First-principles data

| Compound | Space group | expt. | Method | Result |
|---|---|---|---|---|
| tetragonal CuAgCs2Br6 | No. 139 | - | HSEsol | calculated direct gap Eg^dir 0.64 eV; ρ_calc 4.90 g/cm³; E_compound − E_competing phases 8 meV/atom |
| cubic HfO2 | Fm-3m | density 10.43 g/cm³ (cubic); HfO2 (phase not stated): smallest direct gap 5.9 eV | hybrid DFT (HSE06) | calculated direct gap Eg^dir 5.42 eV; ρ_calc 10.82 g/cm³; E_compound − E_competing phases 76 meV/atom |
| K2PdPt3O6 | R-3m | - | hybrid DFT (HSE06) | calculated direct gap Eg^dir 1.13 eV |
| monoclinic Cu6NaCsS4 | No. 12 | - | DFT (r2SCAN) | calculated direct gap Eg^dir 0.79 eV |
| rhombohedral potassium hexafluoroarsenate(V) | No. 166 | - | r²SCAN0 | calculated direct gap Eg^dir 9.75 eV; ρ_calc 3.41 g/cm³; E_compound − E_competing phases -261 meV/atom |
| orthorhombic SnCs2O2S | No. 63 | - | DFT-PBE | calculated direct gap Eg^dir 2.26 eV |
| monoclinic FeK2O3 | No. 15 | - | r²SCAN+U | calculated direct gap Eg^dir 1.08 eV |
| cubic perovskite rubidium tin tribromide | - | - | HSEsol | calculated direct gap Eg^dir 0.59 eV; calculated Eg^SOC 0.20 eV; ρ_calc 3.86 g/cm³; E_compound − E_competing phases 43 meV/atom |
| B4TeSe5 | P1 | - | hybrid DFT (HSE06) | calculated direct gap Eg^dir 2.39 eV; calculated Eg^SOC 2.33 eV |
| LiAcTiO4 | I-4 | - | hybrid DFT (HSE06) | calculated direct gap Eg^dir 6.17 eV; ρ_calc 5.78 g/cm³; E_compound − E_competing phases 66 meV/atom |
| cubic ScTl2NaF6 | No. 225 | - | r²SCAN0 | calculated direct gap Eg^dir 6.73 eV; ρ_calc 6.25 g/cm³; E_compound − E_competing phases -33 meV/atom |
| Cu4Mg5S7 | P-3m1 | - | hybrid DFT (HSE06) | calculated direct gap Eg^dir 2.68 eV |